Calculated properties

formula & space group & case & functional & remark & result \\
\hline
Li9NS3 & Pm-3m & - & PET-OMat-S (machine-learned potential) & - & lowest zone-center optical phonon frequency (negative if imaginary) 168.0 cm-1; lattice thermal conductivity at 300 K, averaged over x, y and z 3.151 W/m-K; average κ$_L$ at 300 K (isotopically pure) 3.167 W/m-K \\
barium metaniobate & C2/m & - & DFT-r2SCAN & - & lowest zone-center optical phonon frequency (negative if imaginary) 84.84 cm-1 \\
Ga$_2$At$_3$ & I4$_1$/amd & +1.5% biaxial strain parallel to (110), zero out-of-plane strain & PET-MAD-S 1.6 (machine-learned potential) & - & lowest zone-center optical phonon frequency (negative if imaginary) -44.62 cm-1 \\
C$_5$N$_4$ & R3c & 2 GPa & MACE-MPA-0+D3(BJ) (machine-learned potential) & - & lowest zone-center optical phonon frequency (negative if imaginary) -35.41 cm-1 \\
cubic RuLaRa$_2$O$_6$ & Fm-3m, #225 & - & DFT-PBEsol & not the ground state & lowest zone-center optical phonon frequency (negative if imaginary) 30.23 cm-1 \\
Ba$_2$LaTaO$_6$ & R$\bar{3}$ & +2.4% equibiaxial strain in (10$\bar{1}$0) & MACE-MPA-0 (machine-learned potential) & - & lowest zone-center optical phonon frequency (negative if imaginary) 53.88 cm-1 \\
CdHgSe2 & Cm & - & N12 & - & lowest zone-center optical phonon frequency (negative if imaginary) 20.55 cm-1 \\
HfPt$_5$ & Cmmm & - & SevenNet-0 (machine-learned potential) & - & lowest zone-center optical phonon frequency (negative if imaginary) 43.69 cm-1 \\